Simulation summary

NbTa2Si6 (space group C222) by MACE-MPA-0 (machine-learned potential) => isotropic shear modulus μ (Hill approximation) 154.3 GPa, polycrystalline Young's modulus (Hill) 383.1 GPa, Poisson's ratio from the Hill-averaged bulk and shear moduli 0.241, longitudinal sound speed in the polycrystalline material 7.557 km s⁻¹, transverse sound velocity vt of the polycrystalline aggregate 4.415 km s⁻¹, Debye temperature (elastic) 597.5 K
Cu2AsCl (space group P-6m2), under 4 GPa pressure by PBE+D3(BJ) => relative volume change -7.850 %
AlCr2As (space group P21), (100) biaxial strain, ε∥ = +3%, ε⊥ = 0 by PET-OMat-S (machine-learned potential) => strain energy per atom 18.19 meV/atom, average in-plane stress (σxx + σyy)/2 (tensile > 0) 6.902 GPa
hexagonal La2O3 (space group P-3m1), under uniaxial strain of +2% in the [0001] direction, other dimensions fixed by PBE+D3(BJ) => electron effective mass 1.53 m₀
TiZrHfN3 (space group P3m1), +2% strain applied along the [0001] axis by DFT (LDA) => calculated energy band gap 0.00 eV
ZnCdTeSe (space group R3m) by DFT (LDA) => calculated Eg (direct) 0.504 eV
Ta3WC2 (space group P-3m1), P-3m1 order with 25% unlike pairs by DFT-r2SCAN => average DOS within approximately ±0.4 eV of the Fermi level 0.295 states/eV per atom, energy relative to the P3m1 ordering -0.593 meV/atom
β-MoGe2 by DFT (LDA) => average DOS within approximately ±0.2 eV of the Fermi level 0.258 states/eV per atom, Fermi velocity averaged over the Fermi surface 3.909 10⁵ m/s